{"compound": "antiperovskite BrK3O", "method": "DFT (PBEsol)", "c44 [GPa]": 10.84, "ν_VRH": 0.236, "longitudinal sound velocity vl (polycrystalline) [km s⁻¹]": 3.986, "polycrystalline shear wave velocity [km s⁻¹]": 2.344, "Debye temperature from elastic constants [K]": 255.6}
{"compound": "AuInO2", "space_group": "R-3m", "method": "DFT (PBEsol)", "Debye temperature from elastic constants [K]": 258.1}
{"compound": "AlRu2Si", "space_group": "Fm-3m, cubic", "system": "-0.5% uniaxial deformation along [110]", "method": "DFT (PBEsol)", "lowest zone-center optical phonon frequency (negative if imaginary) [cm-1]": 193.8}
{"compound": "Cs2MoO2S2", "space_group": "C2/c, monoclinic", "method": "r2SCAN meta-GGA", "V/N [Å³ per atom]": 29}
{"compound": "OSc2Y2", "space_group": "P4/mmm, tetragonal", "method": "HSE06 hybrid DFT", "electronic DOS in a window of about ±0.2 eV centered on the Fermi energy [states/eV per atom]": 0.712}
{"compound": "Al6Cu3Hf2Sc", "space_group": "C2/m, monoclinic", "method": "HSE06 hybrid DFT", "V/N [Å³ per atom]": 16}
{"compound": "CoNb2", "space_group": "I4/mcm, tetragonal", "system": "(110) in-plane biaxial strain of +3%, no out-of-plane cell relaxation", "method": "PET-OMAD-S (machine-learned potential)", "remark": "without LO-TO splitting", "top zone-centre optical mode [cm-1]": 232}
{"compound": "CdN2Si", "space_group": "I-42d, tetragonal", "method": "SOGGA", "lowest zone-center optical phonon frequency (negative if imaginary) [cm-1]": 124.6}